{"formula": "MgCrV(PO4)2(OH)2", "sg": "P-1", "xc": "r2SCAN+U", "remark": "without scattering by spins", "lattice thermal conductivity along a at 300 K by the Boltzmann equation in r2SCAN+U [W/(m K)]": 11.93, "lattice thermal conductivity along b at 300 K by the Boltzmann equation in r2SCAN+U [W/(m K)]": 13.30, "lattice thermal conductivity along c at 300 K by the Boltzmann equation in r2SCAN+U [W/(m K)]": 10.02, "lattice thermal conductivity in its best direction at 300 K by the Boltzmann equation in r2SCAN+U [W/(m K)]": 13.37, "mean lattice thermal conductivity with one isotope of each element at 300 K by the Boltzmann equation in r2SCAN+U [W/(m K)]": 11.27}
{"formula": "monoclinic Mn2Sn3O8", "sg": "C2/m, #12", "xc": "r2SCAN+U", "remark": "without scattering by spins", "lattice thermal conductivity along a at 300 K by the Boltzmann equation in r2SCAN+U [W/(m K)]": 7.47, "lattice thermal conductivity along b at 300 K by the Boltzmann equation in r2SCAN+U [W/(m K)]": 10.64, "lattice thermal conductivity along c at 300 K by the Boltzmann equation in r2SCAN+U [W/(m K)]": 14.29, "lattice thermal conductivity in its best direction at 300 K by the Boltzmann equation in r2SCAN+U [W/(m K)]": 14.37, "mean lattice thermal conductivity with one isotope of each element at 300 K by the Boltzmann equation in r2SCAN+U [W/(m K)]": 10.92}
{"formula": "monoclinic AgCuF4", "sg": "P21/c, #14", "xc": "r2SCAN+U", "remark": "without scattering by spins", "lattice thermal conductivity along a at 300 K by the Boltzmann equation in r2SCAN+U [W/(m K)]": 2.81, "lattice thermal conductivity along b at 300 K by the Boltzmann equation in r2SCAN+U [W/(m K)]": 2.22, "lattice thermal conductivity along c at 300 K by the Boltzmann equation in r2SCAN+U [W/(m K)]": 1.86, "lattice thermal conductivity in its best direction at 300 K by the Boltzmann equation in r2SCAN+U [W/(m K)]": 3.29, "mean lattice thermal conductivity with one isotope of each element at 300 K by the Boltzmann equation in r2SCAN+U [W/(m K)]": 2.42}
{"formula": "triclinic CuCrO4 (cupric chromate)", "sg": "P-1, #2", "xc": "r2SCAN+U", "remark": "without scattering by spins", "lattice thermal conductivity along a at 300 K by the Boltzmann equation in r2SCAN+U [W/(m K)]": 3.85, "lattice thermal conductivity along b at 300 K by the Boltzmann equation in r2SCAN+U [W/(m K)]": 4.01, "lattice thermal conductivity along c at 300 K by the Boltzmann equation in r2SCAN+U [W/(m K)]": 3.20, "lattice thermal conductivity in its best direction at 300 K by the Boltzmann equation in r2SCAN+U [W/(m K)]": 6.70, "mean lattice thermal conductivity with one isotope of each element at 300 K by the Boltzmann equation in r2SCAN+U [W/(m K)]": 4.48}
{"formula": "monoclinic Mg2NiTa2O8", "sg": "C2/c, #15", "xc": "r2SCAN+U", "remark": "without scattering by spins", "lattice thermal conductivity along a at 300 K by the Boltzmann equation in r2SCAN+U [W/(m K)]": 4.92, "lattice thermal conductivity along b at 300 K by the Boltzmann equation in r2SCAN+U [W/(m K)]": 5.08, "lattice thermal conductivity along c at 300 K by the Boltzmann equation in r2SCAN+U [W/(m K)]": 6.51, "lattice thermal conductivity in its best direction at 300 K by the Boltzmann equation in r2SCAN+U [W/(m K)]": 6.57, "mean lattice thermal conductivity with one isotope of each element at 300 K by the Boltzmann equation in r2SCAN+U [W/(m K)]": 5.53}
{"formula": "monoclinic Sm2MnTiO6", "sg": "P21/c, #14", "xc": "r2SCAN+U", "remark": "without scattering by spins", "lattice thermal conductivity along a at 300 K by the Boltzmann equation in r2SCAN+U [W/(m K)]": 3.88, "lattice thermal conductivity along b at 300 K by the Boltzmann equation in r2SCAN+U [W/(m K)]": 3.74, "lattice thermal conductivity along c at 300 K by the Boltzmann equation in r2SCAN+U [W/(m K)]": 3.64, "lattice thermal conductivity in its best direction at 300 K by the Boltzmann equation in r2SCAN+U [W/(m K)]": 4.08, "mean lattice thermal conductivity with one isotope of each element at 300 K by the Boltzmann equation in r2SCAN+U [W/(m K)]": 3.85}
{"formula": "spiroffite (Mn2Te3O8)", "xc": "r2SCAN+U", "remark": "without scattering by spins", "lattice thermal conductivity along a at 300 K by the Boltzmann equation in r2SCAN+U [W/(m K)]": 2.05, "lattice thermal conductivity along b at 300 K by the Boltzmann equation in r2SCAN+U [W/(m K)]": 1.66, "lattice thermal conductivity along c at 300 K by the Boltzmann equation in r2SCAN+U [W/(m K)]": 2.05, "lattice thermal conductivity in its best direction at 300 K by the Boltzmann equation in r2SCAN+U [W/(m K)]": 2.43, "mean lattice thermal conductivity with one isotope of each element at 300 K by the Boltzmann equation in r2SCAN+U [W/(m K)]": 1.88}
{"formula": "tetragonal Sr2MnHfO6", "sg": "I4/m, #87", "xc": "r2SCAN+U", "remark": "without scattering by spins", "lattice thermal conductivity along a at 300 K by the Boltzmann equation in r2SCAN+U [W/(m K)]": 3.98, "lattice thermal conductivity along b at 300 K by the Boltzmann equation in r2SCAN+U [W/(m K)]": 3.98, "lattice thermal conductivity along c at 300 K by the Boltzmann equation in r2SCAN+U [W/(m K)]": 4.39, "lattice thermal conductivity in its best direction at 300 K by the Boltzmann equation in r2SCAN+U [W/(m K)]": 4.39, "mean lattice thermal conductivity with one isotope of each element at 300 K by the Boltzmann equation in r2SCAN+U [W/(m K)]": 4.12}
{"formula": "monoclinic MgFeGe2O6", "sg": "C2/c, #15", "xc": "r2SCAN+U", "remark": "without scattering by spins", "lattice thermal conductivity along a at 300 K by the Boltzmann equation in r2SCAN+U [W/(m K)]": 9.09, "lattice thermal conductivity along b at 300 K by the Boltzmann equation in r2SCAN+U [W/(m K)]": 8.45, "lattice thermal conductivity along c at 300 K by the Boltzmann equation in r2SCAN+U [W/(m K)]": 12.84, "lattice thermal conductivity in its best direction at 300 K by the Boltzmann equation in r2SCAN+U [W/(m K)]": 13.80, "mean lattice thermal conductivity with one isotope of each element at 300 K by the Boltzmann equation in r2SCAN+U [W/(m K)]": 10.46}
{"formula": "monoclinic BaV3O8", "sg": "P21/m, #11", "xc": "r2SCAN+U", "remark": "without scattering by spins", "lattice thermal conductivity along a at 300 K by the Boltzmann equation in r2SCAN+U [W/(m K)]": 1.29, "lattice thermal conductivity along b at 300 K by the Boltzmann equation in r2SCAN+U [W/(m K)]": 1.97, "lattice thermal conductivity along c at 300 K by the Boltzmann equation in r2SCAN+U [W/(m K)]": 0.89, "lattice thermal conductivity in its best direction at 300 K by the Boltzmann equation in r2SCAN+U [W/(m K)]": 1.97, "mean lattice thermal conductivity with one isotope of each element at 300 K by the Boltzmann equation in r2SCAN+U [W/(m K)]": 1.38}
{"formula": "triclinic LiV4O10", "sg": "P1, #1", "xc": "r2SCAN+U", "remark": "without scattering by spins", "lattice thermal conductivity along a at 300 K by the Boltzmann equation in r2SCAN+U [W/(m K)]": 1.71, "lattice thermal conductivity along b at 300 K by the Boltzmann equation in r2SCAN+U [W/(m K)]": 2.27, "lattice thermal conductivity along c at 300 K by the Boltzmann equation in r2SCAN+U [W/(m K)]": 1.24, "lattice thermal conductivity in its best direction at 300 K by the Boltzmann equation in r2SCAN+U [W/(m K)]": 2.28, "mean lattice thermal conductivity with one isotope of each element at 300 K by the Boltzmann equation in r2SCAN+U [W/(m K)]": 1.58}
{"formula": "Pr2NiTiO6", "sg": "P21/c", "xc": "r2SCAN+U", "remark": "without scattering by spins", "lattice thermal conductivity along a at 300 K by the Boltzmann equation in r2SCAN+U [W/(m K)]": 5.42, "lattice thermal conductivity along b at 300 K by the Boltzmann equation in r2SCAN+U [W/(m K)]": 4.04, "lattice thermal conductivity along c at 300 K by the Boltzmann equation in r2SCAN+U [W/(m K)]": 5.64, "lattice thermal conductivity in its best direction at 300 K by the Boltzmann equation in r2SCAN+U [W/(m K)]": 5.72, "mean lattice thermal conductivity with one isotope of each element at 300 K by the Boltzmann equation in r2SCAN+U [W/(m K)]": 5.07}
{"formula": "Gd3Cu4P4O2", "sg": "I4/mmm", "xc": "r2SCAN+U", "remark": "without scattering by electrons or spins; metallic, and in good metals electrons carry most of the heat; the lattice part leaves out scattering by electrons, so may be too high", "lattice thermal conductivity along a at 300 K by the Boltzmann equation in r2SCAN+U [W/(m K)]": 6.45, "lattice thermal conductivity along b at 300 K by the Boltzmann equation in r2SCAN+U [W/(m K)]": 6.45, "lattice thermal conductivity along c at 300 K by the Boltzmann equation in r2SCAN+U [W/(m K)]": 1.39, "lattice thermal conductivity in its best direction at 300 K by the Boltzmann equation in r2SCAN+U [W/(m K)]": 6.45, "mean lattice thermal conductivity with one isotope of each element at 300 K by the Boltzmann equation in r2SCAN+U [W/(m K)]": 4.81}
{"formula": "monoclinic La5Mo2O12", "sg": "C2, #5", "xc": "r2SCAN+U", "remark": "without scattering by spins", "lattice thermal conductivity along a at 300 K by the Boltzmann equation in r2SCAN+U [W/(m K)]": 3.86, "lattice thermal conductivity along b at 300 K by the Boltzmann equation in r2SCAN+U [W/(m K)]": 4.61, "lattice thermal conductivity along c at 300 K by the Boltzmann equation in r2SCAN+U [W/(m K)]": 3.95, "lattice thermal conductivity in its best direction at 300 K by the Boltzmann equation in r2SCAN+U [W/(m K)]": 4.89, "mean lattice thermal conductivity with one isotope of each element at 300 K by the Boltzmann equation in r2SCAN+U [W/(m K)]": 4.24}
{"formula": "Sr2FeTaO6", "sg": "P21/c", "xc": "r2SCAN+U", "remark": "without scattering by spins", "lattice thermal conductivity along a at 300 K by the Boltzmann equation in r2SCAN+U [W/(m K)]": 3.37, "lattice thermal conductivity along b at 300 K by the Boltzmann equation in r2SCAN+U [W/(m K)]": 3.63, "lattice thermal conductivity along c at 300 K by the Boltzmann equation in r2SCAN+U [W/(m K)]": 3.07, "lattice thermal conductivity in its best direction at 300 K by the Boltzmann equation in r2SCAN+U [W/(m K)]": 3.63, "mean lattice thermal conductivity with one isotope of each element at 300 K by the Boltzmann equation in r2SCAN+U [W/(m K)]": 3.28}
{"formula": "orthorhombic MgCo2Mn2O8", "sg": "Imm2, #44", "xc": "r2SCAN+U", "remark": "without scattering by spins", "lattice thermal conductivity along a at 300 K by the Boltzmann equation in r2SCAN+U [W/(m K)]": 42.24, "lattice thermal conductivity along b at 300 K by the Boltzmann equation in r2SCAN+U [W/(m K)]": 48.46, "lattice thermal conductivity along c at 300 K by the Boltzmann equation in r2SCAN+U [W/(m K)]": 41.69, "lattice thermal conductivity in its best direction at 300 K by the Boltzmann equation in r2SCAN+U [W/(m K)]": 48.46, "mean lattice thermal conductivity with one isotope of each element at 300 K by the Boltzmann equation in r2SCAN+U [W/(m K)]": 44.38}
{"formula": "ZnMnF6", "sg": "R-3", "xc": "r2SCAN+U", "remark": "without scattering by spins", "lattice thermal conductivity along a at 300 K by the Boltzmann equation in r2SCAN+U [W/(m K)]": 4.77, "lattice thermal conductivity along b at 300 K by the Boltzmann equation in r2SCAN+U [W/(m K)]": 4.77, "lattice thermal conductivity along c at 300 K by the Boltzmann equation in r2SCAN+U [W/(m K)]": 6.52, "lattice thermal conductivity in its best direction at 300 K by the Boltzmann equation in r2SCAN+U [W/(m K)]": 6.52, "mean lattice thermal conductivity with one isotope of each element at 300 K by the Boltzmann equation in r2SCAN+U [W/(m K)]": 5.37}
{"formula": "MnAs2O6", "sg": "P-31m", "xc": "r2SCAN+U", "remark": "without scattering by spins", "lattice thermal conductivity along a at 300 K by the Boltzmann equation in r2SCAN+U [W/(m K)]": 18.27, "lattice thermal conductivity along b at 300 K by the Boltzmann equation in r2SCAN+U [W/(m K)]": 18.27, "lattice thermal conductivity along c at 300 K by the Boltzmann equation in r2SCAN+U [W/(m K)]": 6.67, "lattice thermal conductivity in its best direction at 300 K by the Boltzmann equation in r2SCAN+U [W/(m K)]": 18.27, "mean lattice thermal conductivity with one isotope of each element at 300 K by the Boltzmann equation in r2SCAN+U [W/(m K)]": 14.42}
{"formula": "tetragonal NiSb2O4", "sg": "P42/mbc, #135", "xc": "r2SCAN+U", "remark": "without scattering by spins", "lattice thermal conductivity along a at 300 K by the Boltzmann equation in r2SCAN+U [W/(m K)]": 2.95, "lattice thermal conductivity along b at 300 K by the Boltzmann equation in r2SCAN+U [W/(m K)]": 2.95, "lattice thermal conductivity along c at 300 K by the Boltzmann equation in r2SCAN+U [W/(m K)]": 4.29, "lattice thermal conductivity in its best direction at 300 K by the Boltzmann equation in r2SCAN+U [W/(m K)]": 4.29, "mean lattice thermal conductivity with one isotope of each element at 300 K by the Boltzmann equation in r2SCAN+U [W/(m K)]": 3.43}
{"formula": "cobalt(II) chromite spinel", "xc": "r2SCAN+U", "remark": "without scattering by spins", "lattice thermal conductivity along a at 300 K by the Boltzmann equation in r2SCAN+U [W/(m K)]": 54.14, "lattice thermal conductivity along b at 300 K by the Boltzmann equation in r2SCAN+U [W/(m K)]": 54.14, "lattice thermal conductivity along c at 300 K by the Boltzmann equation in r2SCAN+U [W/(m K)]": 54.14, "lattice thermal conductivity in its best direction at 300 K by the Boltzmann equation in r2SCAN+U [W/(m K)]": 54.14, "mean lattice thermal conductivity with one isotope of each element at 300 K by the Boltzmann equation in r2SCAN+U [W/(m K)]": 54.58}
{"formula": "orthorhombic Ba2U2O7", "sg": "Imma, #74", "xc": "r2SCAN+U", "remark": "without scattering by spins", "lattice thermal conductivity along a at 300 K by the Boltzmann equation in r2SCAN+U [W/(m K)]": 1.62, "lattice thermal conductivity along b at 300 K by the Boltzmann equation in r2SCAN+U [W/(m K)]": 1.71, "lattice thermal conductivity along c at 300 K by the Boltzmann equation in r2SCAN+U [W/(m K)]": 1.58, "lattice thermal conductivity in its best direction at 300 K by the Boltzmann equation in r2SCAN+U [W/(m K)]": 1.71, "mean lattice thermal conductivity with one isotope of each element at 300 K by the Boltzmann equation in r2SCAN+U [W/(m K)]": 1.64}
{"formula": "monoclinic La3CuO6", "sg": "P2/m, #10", "xc": "r2SCAN+U", "lattice thermal conductivity along a at 300 K by the Boltzmann equation in r2SCAN+U [W/(m K)]": 6.40, "lattice thermal conductivity along b at 300 K by the Boltzmann equation in r2SCAN+U [W/(m K)]": 6.22, "lattice thermal conductivity along c at 300 K by the Boltzmann equation in r2SCAN+U [W/(m K)]": 5.53, "lattice thermal conductivity in its best direction at 300 K by the Boltzmann equation in r2SCAN+U [W/(m K)]": 6.46, "free path beyond which half of the heat is carried at 300 K by the Boltzmann equation in r2SCAN+U [nm]": 33.8, "mean lattice thermal conductivity with one isotope of each element at 300 K by the Boltzmann equation in r2SCAN+U [W/(m K)]": 6.00}
{"formula": "BiFe(BO3)2", "sg": "R-3", "xc": "r2SCAN+U", "remark": "without scattering by spins", "lattice thermal conductivity along a at 300 K by the Boltzmann equation in r2SCAN+U [W/(m K)]": 5.13, "lattice thermal conductivity along b at 300 K by the Boltzmann equation in r2SCAN+U [W/(m K)]": 5.13, "lattice thermal conductivity along c at 300 K by the Boltzmann equation in r2SCAN+U [W/(m K)]": 4.37, "lattice thermal conductivity in its best direction at 300 K by the Boltzmann equation in r2SCAN+U [W/(m K)]": 5.13, "mean lattice thermal conductivity with one isotope of each element at 300 K by the Boltzmann equation in r2SCAN+U [W/(m K)]": 4.94}
{"formula": "orthorhombic CaCu2O3", "sg": "Cmmm, #65", "xc": "r2SCAN+U", "remark": "without scattering by spins", "lattice thermal conductivity along a at 300 K by the Boltzmann equation in r2SCAN+U [W/(m K)]": 9.27, "lattice thermal conductivity along b at 300 K by the Boltzmann equation in r2SCAN+U [W/(m K)]": 7.00, "lattice thermal conductivity along c at 300 K by the Boltzmann equation in r2SCAN+U [W/(m K)]": 4.48, "lattice thermal conductivity in its best direction at 300 K by the Boltzmann equation in r2SCAN+U [W/(m K)]": 9.27, "mean lattice thermal conductivity with one isotope of each element at 300 K by the Boltzmann equation in r2SCAN+U [W/(m K)]": 6.96}
{"formula": "Mn3O4", "sg": "I41/amd", "xc": "r2SCAN+U", "remark": "without scattering by spins", "lattice thermal conductivity along a at 300 K by the Boltzmann equation in r2SCAN+U [W/(m K)]": 15.69, "lattice thermal conductivity along b at 300 K by the Boltzmann equation in r2SCAN+U [W/(m K)]": 15.69, "lattice thermal conductivity along c at 300 K by the Boltzmann equation in r2SCAN+U [W/(m K)]": 8.44, "lattice thermal conductivity in its best direction at 300 K by the Boltzmann equation in r2SCAN+U [W/(m K)]": 15.69, "mean lattice thermal conductivity with one isotope of each element at 300 K by the Boltzmann equation in r2SCAN+U [W/(m K)]": 13.28, "experiment": "thermal conductivity 7.23 W/(m K) (ceramic, 310.9 K, bulk density 4.21 g/cm3, not fully dense), thermal conductivity 7.23 W/(m K) (ceramic, 310.9 K, bulk density 4.21 g/cm3)"}
{"formula": "orthorhombic LaMoO3", "sg": "Pnma, #62", "xc": "r2SCAN+U+rVV10", "remark": "without scattering by spins", "lattice thermal conductivity along a at 300 K by the Boltzmann equation in r2SCAN+U [W/(m K)]": 5.44, "lattice thermal conductivity along b at 300 K by the Boltzmann equation in r2SCAN+U [W/(m K)]": 5.20, "lattice thermal conductivity along c at 300 K by the Boltzmann equation in r2SCAN+U [W/(m K)]": 5.59, "mean lattice thermal conductivity with one isotope of each element at 300 K by the Boltzmann equation in r2SCAN+U [W/(m K)]": 5.46, "lattice thermal conductivity in its best direction at 300 K by the Boltzmann equation in r2SCAN+U [W/(m K)]": 5.59}
{"formula": "rhombohedral MgNi4O8", "sg": "R-3m, #166", "xc": "r2SCAN+U", "remark": "without scattering by spins", "lattice thermal conductivity along a at 300 K by the Boltzmann equation in r2SCAN+U [W/(m K)]": 44.39, "lattice thermal conductivity along b at 300 K by the Boltzmann equation in r2SCAN+U [W/(m K)]": 44.39, "lattice thermal conductivity along c at 300 K by the Boltzmann equation in r2SCAN+U [W/(m K)]": 9.66, "lattice thermal conductivity in its best direction at 300 K by the Boltzmann equation in r2SCAN+U [W/(m K)]": 44.39, "mean lattice thermal conductivity with one isotope of each element at 300 K by the Boltzmann equation in r2SCAN+U [W/(m K)]": 34.14}
{"formula": "cubic HgFe2O4 (mercury ferrite)", "sg": "Fd-3m, #227", "xc": "r2SCAN+U", "remark": "without scattering by spins", "lattice thermal conductivity along a at 300 K by the Boltzmann equation in r2SCAN+U [W/(m K)]": 3.87, "lattice thermal conductivity along b at 300 K by the Boltzmann equation in r2SCAN+U [W/(m K)]": 3.87, "lattice thermal conductivity along c at 300 K by the Boltzmann equation in r2SCAN+U [W/(m K)]": 3.87, "lattice thermal conductivity in its best direction at 300 K by the Boltzmann equation in r2SCAN+U [W/(m K)]": 3.87, "mean lattice thermal conductivity with one isotope of each element at 300 K by the Boltzmann equation in r2SCAN+U [W/(m K)]": 3.88}
{"formula": "triclinic Cu5O2(AsO4)2", "sg": "P-1, #2", "xc": "r2SCAN+U", "remark": "without scattering by spins", "lattice thermal conductivity along a at 300 K by the Boltzmann equation in r2SCAN+U [W/(m K)]": 3.69, "lattice thermal conductivity along b at 300 K by the Boltzmann equation in r2SCAN+U [W/(m K)]": 2.66, "lattice thermal conductivity along c at 300 K by the Boltzmann equation in r2SCAN+U [W/(m K)]": 2.47, "lattice thermal conductivity in its best direction at 300 K by the Boltzmann equation in r2SCAN+U [W/(m K)]": 4.23, "mean lattice thermal conductivity with one isotope of each element at 300 K by the Boltzmann equation in r2SCAN+U [W/(m K)]": 2.82}
{"formula": "trigonal Ba3FeTa2O9", "sg": "P-3m1, #164", "xc": "r2SCAN+U", "remark": "without scattering by spins", "lattice thermal conductivity along a at 300 K by the Boltzmann equation in r2SCAN+U [W/(m K)]": 5.35, "lattice thermal conductivity along b at 300 K by the Boltzmann equation in r2SCAN+U [W/(m K)]": 4.92, "mean lattice thermal conductivity with one isotope of each element at 300 K by the Boltzmann equation in r2SCAN+U [W/(m K)]": 4.77}
{"formula": "triclinic Cu3ZnW4O16", "sg": "P1, #1", "xc": "r2SCAN+U", "remark": "without scattering by spins", "lattice thermal conductivity along a at 300 K by the Boltzmann equation in r2SCAN+U [W/(m K)]": 3.64, "lattice thermal conductivity along b at 300 K by the Boltzmann equation in r2SCAN+U [W/(m K)]": 5.51, "lattice thermal conductivity along c at 300 K by the Boltzmann equation in r2SCAN+U [W/(m K)]": 2.49, "lattice thermal conductivity in its best direction at 300 K by the Boltzmann equation in r2SCAN+U [W/(m K)]": 5.87, "mean lattice thermal conductivity with one isotope of each element at 300 K by the Boltzmann equation in r2SCAN+U [W/(m K)]": 3.97}
{"formula": "trigonal Li2NiO2", "sg": "P-3m1, #164", "xc": "r2SCAN+U", "remark": "without scattering by spins", "lattice thermal conductivity along a at 300 K by the Boltzmann equation in r2SCAN+U [W/(m K)]": 13.98, "lattice thermal conductivity along b at 300 K by the Boltzmann equation in r2SCAN+U [W/(m K)]": 13.98, "lattice thermal conductivity along c at 300 K by the Boltzmann equation in r2SCAN+U [W/(m K)]": 9.46, "lattice thermal conductivity in its best direction at 300 K by the Boltzmann equation in r2SCAN+U [W/(m K)]": 13.98, "mean lattice thermal conductivity with one isotope of each element at 300 K by the Boltzmann equation in r2SCAN+U [W/(m K)]": 12.75}